[DFT-r2SCAN] amorphous InGaZnO4 of low density (5.53 g/cm³), Ga atom (bonded to 5 O; to 6 O without the defect; 2.73 Å from the defect) at interstitial H (charge +1; as a hydroxyl; nearest metals Zn at 2.5 Å, Ga at 2.7 Å, In at 2.8 Å, Zn at 2.9 Å and Zn at 3.0 Å) (remark: such values missed their lab check; a learned potential made the glass): NQCC C_Q for Ga-71 = -33.7 MHz, η_Q = 0.07
[a mean-field microkinetic model on RPBE//rev-vdW-DF2 (worse than guessing on published processes)] thermal ALD of Ru on Ru(10-15) from Ru(EtCp)2, then O2, then H2, doses: 10 Pa for 2 s then 100 Pa for 10 s then 100 Pa for 10 s, with 5 s purges (remark: this model missed its lab check; every site acts as a step edge in the model; the precursor already loosens a ligand as it lands; the model has no sink for the precursor's carbon, so any that stays limits growth; etching; that may be false, as this functional puts deposition too far uphill; the outcome rests on a by-product's vapour pressure, which is very unsure; etching may be this functional's error): net number of Ru atoms deposited per unit area per cycle at 400 °C = -22000 atoms/nm²
[PBEsol ΔSCF on r2SCAN geometries] quartz (O2Si) (space group P3221, trigonal), Al_Si–As_Si center, charge 0, atom: O with 1 As at 1.64 Å and 1 Al at 1.81 Å, 1.6 Å from the defect (remark: such values missed their lab check): O 1s core-electron binding energy shift (ΔCEBE) relative to the pristine lattice = 0.19 eV
[HSE06//r2SCAN+rVV10] initially bare HfO2(-111) (monoclinic phase), 5.3 O/nm² exchanged, 2 F in for every O out, 1.31 nm² supercell: vacuum-level shift ΔE_vac from the unmodified surface, with the slab-interior potential as reference = 1.71 eV
[HSE06 ΔSCF on r2SCAN+rVV10 geometries] Si(100)-(2×1), with one Cl on each dimer atom, surface Cl atom (bonded to Si; level with the surface's top heavy atom; one of 8 alike): Cl 2p3/2 binding energy (referenced to the vacuum level, calibrated to one measured line) = 204.56 eV
[rev-vdW-DF2] CH3CHC(O)CCHCHC adsorbed on Ir(111): net adsorbate charge (Bader partitioning of the electron density) = -0.77 e, adsorbate-induced work function change, one adsorbate per 1.03 nm² = -0.88 eV, top harmonic vibrational frequency of the adsorbed species = 3039 cm-1
[transition-state theory on rev-vdW-DF2//r2SCAN+rVV10] amorphous Al2O3 with 7.2 OH per nm², reaction O-H* + MoO2Cl2 → O-MoO2Cl* + HCl at a full inhibitor layer of butyltrihydroxysilane (bound by Si(nBu)(OH)3 + OH* → SiC4H11O3* + H2O; 3.6 per nm²), less one molecule per cell,, 1.11 nm² cell, gas at 10 Pa (remark: not checked against measurements; an unconfirmed saddle; one patch of a glass that a learned potential made; the separated products may be too high; the slab has a lower form; with estimated vibrations): lg(r_net / s⁻¹) per site, competing pathways excluded, T = 250 °C = 4.0, lg(r_net / s⁻¹) per site, competing pathways excluded, T = 400 °C = 3.3, lg(r_net / s⁻¹) per site, competing pathways excluded, T = 550 °C = 2.8
[B3LYP-D4/C-PCM with 12 explicit outer waters] [Fe(C2H3N)(H2O)5]³⁺(aq), octahedral, sextet, ligand bound by 1 N; ligand, in any protonation state: acetonitrile (remark: a structure keeps a stray imaginary mode): average Fe–N(ligand) bond length = 2.115 Å, mean Fe–O(water) bond distance = 2.035 Å, no. of H-bonds donated to outer H₂O = 10, total number of HBs accepted from the outer solvating waters = 2